According to r2SCAN+rVV10, the etch step I(g) → I (on its neighbour Si and a further Si), with the surface's Si-Si parted (the first reaction of I• near the Si-Si back bond of (*Si)2(*SiH)SiI) on Si(100)-(2×1), with one H on each dimer atom (1.18 nm² cell) (remark: this method missed its lab check on barriers; a barrierless path may exist; a lower path may exist; another bond may react more easily; semilocal DFT tends to lower or remove radicals' barriers; the saddle may be that of another motion; without the halogen atom's spin-orbit coupling) has a transition-state energy relative to the separated reactants of -0.24 eV.
According to PBE0-D3(BJ) on r2SCAN+rVV10 geometries, the reaction Si-O + NH3 → Si-NH2 + H-O of one molecule with one Si-O bond in low-density amorphous form of SiO₂ (at a typical Si–O–Si linkage of 136°, breaking bond 1.63 Å, target Si bonded to 4 O, leaving O to 2 Si) (remark: barely checked against measurements; the glass is a bond-switching model; probably about 0.2 eV too low, to judge by coupled cluster on molecules) has a TS energy (relative to the isolated molecule and bare glass) of 1.64 eV and an activation barrier ΔE‡ referenced to the molecule's most stable precursor state at the bond of 1.69 eV.
According to r2SCAN+rVV10, the reaction Sn-O + H2O → Sn-OH + H-O of one molecule with one Sn-O bond in amorphous ZnSnO3 (at one 2.29 Å bond picked for a low product, with the attacked Sn bonded to 6 O, and the leaving O to 2 Zn and 2 Sn at angles of 97°, 102° and 133° to the bond) (remark: barely checked against measurements; a learned potential made the glass; other bonds change too; probably about 0.2 eV too low, to judge by coupled cluster on molecules; the search is unsure in glasses with a metal; the attacked bond doesn't fully break) has a TS energy (relative to the isolated molecule and bare glass) of 0.99 eV and an activation barrier ΔE‡ referenced to the molecule's most stable precursor state at the bond of 1.59 eV.
At the r2SCAN+rVV10 level, the reaction Ge-Ge + CH3OH → Ge-OCH3 + H-Ge of one molecule with one Ge-Ge bond in glassy GeSe (for a typical Ge–Ge bond of 2.47 Å, with 2 Se and 2 Ge neighbors on the attacked atom and 2 Se and 2 Ge on the leaving atom, whose other bonds make angles of 91°, 102° and 151° with this bond) (remark: barely checked against measurements; a learned potential made the glass; probably about 0.2 eV too low, to judge by coupled cluster on molecules) shows a TS energy (relative to the isolated molecule and bare glass) of 2.01 eV and an activation barrier ΔE‡ referenced to the molecule's most stable precursor state at the bond of 2.73 eV.
At the RPBE//r2SCAN+rVV10 level, the reaction O-H* + MoCl5 → O-MoCl4* + HCl (first ligand exchange) on hydroxylated monoclinic HfO2(-111), with 2.3 terminal OH and 2.3 bridging OH per nm² (1.31 nm² cell) (remark: r2SCAN+rVV10 missed its lab check on barriers; a higher saddle may lie on the way; a lower path may exist) shows a transition-state energy relative to the separated reactants of 0.36 eV and a reverse activation energy from the adsorbed products of 1.02 eV.
At the r2SCAN+rVV10 level, the reaction O-H* + Si2Cl6 → O-Si(SiCl3)Cl2* + HCl (first ligand exchange; SiCl3 = trichlorosilyl) on GaN(0001) with every top Ga atom capped, three in four by OH and one in four by H₂O (1.05 nm² simulation cell) (remark: this method missed its lab check on barriers; the polar slab has an unscreened field) shows a transition-state energy relative to the separated reactants of 0.05 eV and an effective energy barrier including the desorption step (largest climb from any state to any later state) of 0.82 eV.
At the PBE0-D3(BJ) on r2SCAN+rVV10 geometries level, the reaction Si-C + HBr → Si-Br + H-C of one molecule with one Si-C bond in amorphous silicon oxycarbide with 9% C and no H (modelled as Si42C10O64) (at one 1.88 Å bond picked for a low transition state, with the attacked Si bonded to 2 O and 2 C, and the leaving C to 4 Si at angles of 87°, 109° and 139° to the bond) (remark: barely checked against measurements; the glass is a bond-switching model; probably about 0.2 eV too low, to judge by coupled cluster on molecules) shows a TS energy (relative to the isolated molecule and bare glass) of 1.39 eV and an activation barrier ΔE‡ referenced to the molecule's most stable precursor state at the bond of 1.87 eV.
At the rev-vdW-DF2//r2SCAN+rVV10 level, the ligand transfer F* + Al(CH3)3 → CH3* + AlF(CH3)2, which hands CH3 to a top Y atom (originally bonded to 3 O and 3 F) on fluorinated bixbyite Y2O3(111), with 3.1 F per nm² (1.94 nm² cell) (remark: r2SCAN+rVV10 missed its lab check on barriers; a higher saddle may lie on the way; a lower path may exist; the barrier may be largely the molecule's release from another site; the saddle may be that of another motion) shows a transition-state energy relative to the separated reactants of 0.51 eV and a reverse activation energy from the adsorbed products of 2.13 eV.
According to rev-vdW-DF2 on r2SCAN+rVV10 geometries, the reaction C=C + NH3 → C(NH2)-CH of one molecule with one C=C bond in hydrogenated amorphous carbon (a-C:H) with 36% H (modelled as C96H54) (at one 1.35 Å bond picked for a low transition state and for a low product, with the attacked C bonded to 1 H and 2 C, and the double bond's other C to 1 H and 2 C at angles of 118° and 126° to the bond) (remark: barely checked against measurements; the glass is a bond-switching model; probably about 0.2 eV too low, to judge by coupled cluster on molecules) has a TS energy (relative to the isolated molecule and bare glass) of 1.61 eV and an activation barrier ΔE‡ referenced to the molecule's most stable precursor state at the bond of 2.00 eV.
At the rev-vdW-DF2 on r2SCAN+rVV10 geometries level, the reaction Si-O + CH3OH → Si-OCH3 + H-O of one molecule with one Si-O bond in Si₄₀O₄₀N₁₈C₁₀H₁₄ model of amorphous SiOCN with 11 at.% hydrogen (single reaction site picked for a low TS: breaking bond 1.63 Å, first shell of attacked Si 4 O, first shell of leaving O 2 Si, angle at leaving atom 144°) (remark: barely checked against measurements; the glass is a bond-switching model; probably about 0.2 eV too low, to judge by coupled cluster on molecules) shows a TS energy (relative to the isolated molecule and bare glass) of 0.01 eV and an activation barrier ΔE‡ referenced to the molecule's most stable precursor state at the bond of 0.81 eV.
At the rev-vdW-DF2//r2SCAN+rVV10 level, the etch step (*N)2(*NH)SiH + HCl(g) → (*N)2(*NH)SiCl + H2(g) (HCl replacing H) on β-Si3N4(0001) with 6.0 NH2 and 6.0 NH per nm² (1.50 nm² cell) (remark: r2SCAN+rVV10 missed its lab check on barriers; a higher saddle may lie on the way) shows a transition-state energy relative to the separated reactants of 0.80 eV and a reverse activation energy relative to the adsorbed products of 1.86 eV.
At the PBE0-D3(BJ) on r2SCAN+rVV10 geometries level, the reaction Si-O + H2S → Si-SH + H-O of one molecule with one Si-O bond in porous organosilicate glass (SiCOH) with a CH3:Si ratio of 2:3 (Si₂₇C₁₈O₄₅H₅₄ model) (single site chosen for low product energy, bond length: 1.63 Å, attacked Si coordination: 3 O + 1 C, leaving O coordination: 2 Si, bond angle at that O: 151°) (remark: barely checked against measurements; the glass is a bond-switching model; probably about 0.2 eV too low, to judge by coupled cluster on molecules) shows a TS energy (relative to the isolated molecule and bare glass) of 1.47 eV and an activation barrier ΔE‡ referenced to the molecule's most stable precursor state at the bond of 1.91 eV.
At the PBE0-D3(BJ) on r2SCAN+rVV10 geometries level, the reaction As-As + H2 → As-H + H-As of one molecule with one As-As bond in glassy As₂Se₃ (at one 2.51 Å bond picked for a low transition state and as typical, with the attacked As bonded to 1 Se and 2 As, and the leaving As to 2 Se and 1 As at angles of 89° and 107° to the bond) (remark: barely checked against measurements; a learned potential made the glass; other bonds change too; probably about 0.2 eV too low, to judge by coupled cluster on molecules) shows a TS energy (relative to the isolated molecule and bare glass) of 1.99 eV and an activation barrier ΔE‡ referenced to the molecule's most stable precursor state at the bond of 1.98 eV.
According to PBE0-D3(BJ) on r2SCAN+rVV10 geometries, the reaction Ti-O + NH3 → Ti-NH2 + H-O of one molecule with one Ti-O bond in glassy TiSi₂O₆ (minimum encountered when sampling such bonds) (remark: barely checked against measurements; a learned potential made the glass; probably about 0.2 eV too low, to judge by coupled cluster on molecules; the search is unsure in glasses with a metal; a higher saddle may lie on the way) has a TS energy (relative to the isolated molecule and bare glass) of 0.13 eV.
According to rev-vdW-DF2 on r2SCAN+rVV10 geometries, the reaction Si-N + H2S → Si-SH + H-N of one molecule with one Si-N bond in glassy Si₂N₂O (minimum encountered when sampling such bonds) (remark: barely checked against measurements; a learned potential made the glass; probably about 0.2 eV too low, to judge by coupled cluster on molecules; the attacked bond doesn't fully break) has a TS energy (relative to the isolated molecule and bare glass) of 1.17 eV.
At the r2SCAN+rVV10 level, the reaction Ti-O + H2 → Ti-H + H-O of one molecule with one Ti-O bond in glassy SrTiO₃ (single representative site, bond length 1.99 Å, nearest neighbors 5 O for the attacked Ti and 2 Ti and 2 Sr for the leaving O, whose other bonds lie at 86°, 97° and 101° to the breaking bond) (remark: barely checked against measurements; a learned potential made the glass; other bonds change too; probably about 0.2 eV too low, to judge by coupled cluster on molecules; the search is unsure in glasses with a metal; reducing the cations instead may be far more favourable) shows a TS energy (relative to the isolated molecule and bare glass) of 1.76 eV.
At the r2SCAN+rVV10 level, the reaction La-O + CH3OH → La-OCH3 + H-O of one molecule with one La-O bond in glassy La₂Si₂O₇ (at one representative 2.74 Å La–O bond, attacked La coordinated by 7 O, leaving O by 4 La at 94°, 105° and 133° to that bond) (remark: barely checked against measurements; a learned potential made the glass; other bonds change too; probably about 0.2 eV too low, to judge by coupled cluster on molecules; the search is unsure in glasses with a metal) shows a TS energy (relative to the isolated molecule and bare glass) of 1.64 eV and an activation barrier ΔE‡ referenced to the molecule's most stable precursor state at the bond of 0.22 eV.
At the rev-vdW-DF2 on r2SCAN+rVV10 geometries level, the reaction Ge-Se + HF → Ge-F + H-Se of one molecule with one Ge-Se bond in glassy GeSe₂ (mean of representative bonds, n = 3) (remark: barely checked against measurements; a learned potential made the glass; probably about 0.2 eV too low, to judge by coupled cluster on molecules; a higher saddle may lie on the way; at some sites it includes a lasting rearrangement of the glass) shows a TS energy (relative to the isolated molecule and bare glass) of 0.92 eV.
At the r2SCAN+rVV10 level, the reaction S-S + CH3OH → S-OCH3 + H-S of one molecule with one S-S bond in glassy GeS₂ (one bond chosen as typical (2.05 Å), attacked S coordinated by 1 S and 1 Ge, leaving S by 1 S and 1 Ge, angle to the bond 93°) (remark: barely checked against measurements; a learned potential made the glass; probably about 0.2 eV too low, to judge by coupled cluster on molecules; the highest of 2 saddles) shows a TS energy (relative to the isolated molecule and bare glass) of 2.14 eV and an activation barrier ΔE‡ referenced to the molecule's most stable precursor state at the bond of 2.48 eV.
At the rev-vdW-DF2 on r2SCAN+rVV10 geometries level, the reaction Si-N + H2 → Si-H + H-N of one molecule with one Si-N bond in glassy Si₄O₅N₂ (attack at Si bearing 2 O and 2 N, one 1.74 Å bond chosen as representative, leaving N attached to 3 Si with its other bonds 115° and 126° from it) (remark: barely checked against measurements; a learned potential made the glass; probably about 0.2 eV too low, to judge by coupled cluster on molecules; the highest of 3 saddles) shows a TS energy (relative to the isolated molecule and bare glass) of 2.62 eV and an activation barrier ΔE‡ referenced to the molecule's most stable precursor state at the bond of 2.57 eV.
At the r2SCAN+rVV10 level, the reaction Si-Si + H2 → Si-H + H-Si of one molecule with one Si-Si bond in silicon-rich hydrogenated amorphous silicon nitride (SiN:H) with 13% H (modelled as Si52N56H16) (at one 2.37 Å bond picked as typical, with the attacked Si bonded to 1 H, 2 N and 1 Si, and the leaving Si to 2 N and 2 Si at angles of 105°, 115° and 124° to the bond) (remark: barely checked against measurements; the glass is a bond-switching model; other bonds change too; probably about 0.2 eV too low, to judge by coupled cluster on molecules; the highest of 2 saddles; a higher saddle may lie on the way) shows a TS energy (relative to the isolated molecule and bare glass) of 2.25 eV and an activation barrier ΔE‡ referenced to the molecule's most stable precursor state at the bond of 0.57 eV.
According to r2SCAN+rVV10, the reaction Si-Si + H2 → Si-H + H-Si of one molecule with one Si-Si bond in glassy SiO_x at x = 1.5 (Si₄₄O₆₆ structural model) (at one 2.36 Å Si–Si bond chosen for both a low-energy transition state and a low-energy product, with the attacked Si bonded to 2 O and 2 Si and the leaving Si bonded to 2 O and 2 Si at 100°, 101° and 108° to the bond) (remark: barely checked against measurements; the glass is a bond-switching model; other bonds change too; probably about 0.2 eV too low, to judge by coupled cluster on molecules; the highest of 2 saddles) has a TS energy (relative to the isolated molecule and bare glass) of 1.76 eV and an activation barrier ΔE‡ referenced to the molecule's most stable precursor state at the bond of 1.43 eV.
According to rev-vdW-DF2 on r2SCAN+rVV10 geometries, the reaction Si-O + HBr → Si-Br + H-O of one molecule with one Si-O bond in B- and P-doped silica glass with B:P:Si = 3:2:14 (simulated as Si₂₈B₆P₄O₇₅) (at a typical Si–O–Si linkage of 142°, breaking bond 1.62 Å, target Si bonded to 4 O, leaving O to 2 Si) (remark: barely checked against measurements; the glass is a bond-switching model; probably about 0.2 eV too low, to judge by coupled cluster on molecules; the attacked bond doesn't fully break) has a TS energy (relative to the isolated molecule and bare glass) of 1.67 eV and an activation barrier ΔE‡ referenced to the molecule's most stable precursor state at the bond of 2.12 eV.
According to PBE0-D3(BJ) on r2SCAN+rVV10 geometries, the reaction Si-O + CH3OH → Si-OCH3 + H-O of one molecule with one Si-O bond in OSG network (SiCOH) of composition Si₃₂C₁₆O₄₈H₃₂ whose bridging units are 25% CH₂ (single site chosen for low product energy, bond length: 1.64 Å, attacked Si coordination: 3 O + 1 C, leaving O coordination: 2 Si, bond angle at that O: 135°) (remark: barely checked against measurements; the glass is a bond-switching model; probably about 0.2 eV too low, to judge by coupled cluster on molecules) has a TS energy (relative to the isolated molecule and bare glass) of 1.24 eV and an activation barrier ΔE‡ referenced to the molecule's most stable precursor state at the bond of 1.67 eV.